DFT results

Task: estimate the r²SCAN+U result for WO5As (space group C2/c).
Answer: elastic stiffness constant C44 43.8 GPa, elastic stiffness constant C55 126 GPa, elastic stiffness constant C66 35.2 GPa, elastic stiffness constant C15 48.6 GPa, elastic stiffness constant C25 2.7 GPa and elastic stiffness constant C35 -67.1 GPa

Task: estimate the r²SCAN+U+rVV10 result for CsMn2SnCl8 (space group P-3).
Answer: ΔE_f -1.5 eV atom⁻¹

Q: What does r²SCAN give for AlNi3Y2Si4 (space group P-4m2) (remark: metallic, and in good metals electrons carry most of the heat)?
A: The bulk-to-shear modulus ratio is 1.88, the longitudinal wave speed c_L is 6.63 km/s, the v_t is 3.70 km/s, the v_m is 4.12 km/s, the Debye temperature (Θ_D) is 494 K and the minimal lattice thermal conductivity (k_min) is 1.3 W m⁻¹ K⁻¹.

Task: estimate the r²SCAN result for the 119Sn Mössbauer spectrum of SnY6Se2S3 (space group C2/m).
Answer: isomeric shift of Sn referred to CaSnO3 or SnO2 1.91 mm/s, Sn quadrupole splitting -0.33 mm/s, zz component of the Sn electric-field-gradient tensor in its principal axis system 3.90 ×10²¹ V/m² and η of the EFG at Sn 0.30

Task: estimate the r²SCAN result for AlNi2Si (space group P6_3/mmc).
Answer: ΔE_f -0.6 eV atom⁻¹

Q: What does r²SCAN give for ZnAuSr3 (space group Pmmn)?
A: The spectral width of the hyperbolic regime is 0.00 eV and the average interband dielectric loss factor ε″ over the 800–2500 nm band is 32.

Q: What does r²SCAN give for Pd7MgTe2 (space group I4/mmm)?
A: The small-sphere absorption in water over the 400–700 nm range is 18 μm²/μm³ and the small-sphere absorption in water over the 700–1350 nm range is 4.0 μm²/μm³.

Task: estimate the r²SCAN result for Pr(SO4)(OH) (space group P21/c).
Answer: elastic stiffness constant C11 145 GPa, elastic stiffness constant C12 43.1 GPa, elastic stiffness constant C13 77.3 GPa, elastic stiffness constant C22 156 GPa, elastic stiffness constant C23 62.9 GPa and elastic stiffness constant C33 107 GPa

Task: estimate the r²SCAN+rVV10 result for Na2RbSbS4 (space group I-42m).
Answer: occupation n_4p per Rb atom 6.0, occupied Rb 4p band center relative to the valence band maximum -9.46 eV, occupation n_5s per Sb atom 1.3, occupied Sb 5s band center relative to the valence band maximum -10.09 eV, occupation n_5p per Sb atom 2.5 and occupation n_3p per S atom 4.9

Q: What does r²SCAN give for ZnPt4Sr2As3 (space group P-4m2)?
A: The Fermi-level density of states g(E_F) in the presence of SOC is 0.44 per eV per atom.

Q: What does r²SCAN give for K3LaP2O8 (space group P2_1/m)?
A: The zz component of the La electric-field-gradient tensor in its principal axis system is -11.7 ×10²¹ V/m², the η of the EFG at La is 0.61, the size of the La NMR quadrupolar coupling C_Q is 58.2 MHz and the maximum lanthanum nuclear quadrupole resonance (NQR) frequency is 12.0 MHz.

Q: What does r²SCAN give for ZnPt2Sc (space group I4/mmm)?
A: The absorptive part of the interband relative permittivity at 0.5 eV is 4.5, the absorptive part of the interband relative permittivity at 0.75 eV is 10, the absorptive part of the interband relative permittivity at 1 eV is 31, the absorptive part of the interband relative permittivity at 1.25 eV is 30, the absorptive part of the interband relative permittivity at 1.5 eV is 28 and the absorptive part of the interband relative permittivity at 2 eV is 20.